DFT results

Compound & Symmetry & Functional & Heat of formation [eV/atom] & measured \\
\hline
SrBe2P2 & I4/mmm & r2SCAN+rVV10 & -0.85 & - \\
Ta2CN & I41/amd & r2SCAN & -0.86 & - \\
MgCoAlO$_4$ & Imma, orthorhombic & r2SCAN & -2.55 & - \\
Ta9N4 & R-3m & r2SCAN & -0.94 & - \\
rock-salt SrSe & - & r2SCAN+rVV10 & -2.39 & formation enthalpy = -385.8 kJ/mol (298 K) \\
Lu6PtGe2Si8 & Pmm2 & r2SCAN & -0.72 & - \\
Zr$_{12}$Au$_4$C$_9$Sb$_6$ & P$\bar{3}$1m, trigonal & r2SCAN & -0.70 & - \\
Cs$_2$CeO$_3$ & Cmc2$_1$, orthorhombic & r2SCAN & -2.52 & - \\